crystal; symmetry; experiment; functional; calculated Eg [eV]
zinc-blende MgSe; F-43m, no. 216; band gap 4.05 eV (zinc blende, 300 K); DFT-HSE06; 3.65